Simulation summary

β-Si3N4(0001) with 6.0 OH and 6.0 NH per nm², carrying the product of O-H* + MoOF4 → O-MoOF3* + HF, reaction MoOF3* + H2 → MoHF3(OH)*, 1.50 nm² surface unit cell, gas-phase pressure of 10 Pa by transition-state theory on r2SCAN+rVV10 (remark: not checked against measurements; the precursor's own reaction is doubtful; the slab has a lower form; with estimated vibrations) -> log10 of the pre-exponential factor for the reaction from the adsorbed state in s⁻¹ at 250 °C 10.8, log10 of the rate constant from the adsorbed state in s⁻¹ at 250 °C -10.5
TiN(111) terminated by a full O overlayer where the next N plane would sit, with one H per three O, reaction O-[C5H13O2Si]* + Ru(EtCp)2 → O-Ru(EtCp)* + [C5H13O2Si]EtCp (Ru(EtCp)2 = bis(ethylcyclopentadienyl)ruthenium) at a full inhibitor layer of trimethoxy(propyl)silane (bound by Si(nPr)(OMe)3 + H* → SiC5H13O2* + CH4O; 1.8 per nm²), less one molecule per cell,, 1.62 nm² surface unit cell, gas-phase pressure of 10 Pa by transition-state theory on r2SCAN+rVV10 (remark: not checked against measurements; from a constrained structure, not a true saddle; other bonds change too; with estimated vibrations) -> log10 of the pre-exponential factor for the reaction from the adsorbed state in s⁻¹ at 250 °C 13.5
a-Al2O3 slab with 7.2 surface OH per nm², reaction O-H* + HfCl4 → O-HfCl3* + HCl at a full inhibitor layer of aniline (bound by aniline + OH* → C6H6N* + H2O; 4.5 per nm²), 1.11 nm² surface unit cell, gas-phase pressure of 10 Pa by transition-state theory on r2SCAN+rVV10 (remark: not checked against measurements; from a constrained structure, not a true saddle; one patch of a glass that a learned potential made; other bonds change too; the slab has a lower form; with estimated vibrations) -> log10 of the pre-exponential factor for the reaction from the adsorbed state in s⁻¹ at 250 °C 12.5, log10 of the rate constant from the adsorbed state in s⁻¹ at 250 °C -35.6
bare tungsten(110), reaction [C4H7O]* + Ru(tmm)(CO)3 → [C4H7O]Ru(tmm)(CO)2* + CO (Ru(tmm)(CO)3 = tricarbonyl(trimethylenemethane)ruthenium) at a full inhibitor layer of butanal (bound by butanal → C4H7O* + ½ H2; 4.0 per nm²), less one molecule per cell,, 1.48 nm² surface unit cell, gas-phase pressure of 10 Pa by transition-state theory on r2SCAN+rVV10 (remark: not checked against measurements; from a constrained structure, not a true saddle; with estimated vibrations) -> log10 of the pre-exponential factor for the reaction from the adsorbed state in s⁻¹ at 250 °C 13.1, log10 of the rate constant from the adsorbed state in s⁻¹ at 250 °C 5.8
a-HfO2 slab with 6.7 surface OH per nm², reaction O-H* + Hf(MeCp)2Me2 → O-Hf(MeCp)2Me* + CH4 (Hf(MeCp)2Me2 = dimethylbis(methylcyclopentadienyl)hafnium) at a full inhibitor layer of butanethiol (bound by BuSH + OH* → C4H9S* + H2O; 3.3 per nm²), 1.19 nm² surface unit cell, gas-phase pressure of 10 Pa by transition-state theory on r2SCAN+rVV10 (remark: not checked against measurements; a surface atom is drawn up, over an unknown barrier; an unconfirmed saddle; one patch of a glass that a learned potential made; with estimated vibrations) -> log10 of the pre-exponential factor for the reaction from the adsorbed state in s⁻¹ at 250 °C 11.3, log10 of the rate constant from the adsorbed state in s⁻¹ at 250 °C -9.7
α-cristobalite SiO2(101) slab terminated with chlorine at 4.9 atoms/nm², reaction SiMe3(NMe2) → SiMe3* + NMe2* (opening one of the surface's Si-O bonds; SiMe3(NMe2) = (dimethylamino)trimethylsilane), 1.63 nm² surface unit cell, gas-phase pressure of 10 Pa by transition-state theory on r2SCAN+rVV10 (remark: this method missed its lab check on sticking probabilities; with estimated vibrations) -> log10 of the pre-exponential factor for the reaction from the adsorbed state in s⁻¹ at 250 °C 9.2, log10 of the rate constant from the adsorbed state in s⁻¹ at 250 °C -17.8
bare ruthenium(0001), reaction Ru(tmm)(CO)3 → Ru(tmm)(CO)2* + CO* (Ru(tmm)(CO)3 = tricarbonyl(trimethylenemethane)ruthenium) at a full inhibitor layer of 3-hexyne (bound by hexyne → C6H9* + ½ H2; 3.2 per nm²), 1.57 nm² surface unit cell, gas-phase pressure of 10 Pa by transition-state theory on r2SCAN+rVV10 (remark: not checked against measurements; with estimated vibrations) -> log10 of the pre-exponential factor for the reaction from the adsorbed state in s⁻¹ at 250 °C 12.5, log10 of the rate constant from the adsorbed state in s⁻¹ at 250 °C -5.9